Formula, Case, Functional, Remark, ¹⁷O NMR quadrupolar coupling parameter C_Q [MHz], EFG asymmetry parameter η
amorphous InGaZnO4, "O atom (bonded to 1 In and 2 Zn; to 1 In and 3 Zn without the defect; 2.36 Å from the defect) at an O vacancy (charge +2; the missing O was bonded to 1 Ga and 3 Zn; nearest metals Zn at 2.1 Å, Zn at 2.1 Å, Ga at 2.1 Å, Zn at 2.3 Å and Ga at 3.1 Å)", r2SCAN, such values missed their lab check; a learned potential made the glass, 2.91, 0.71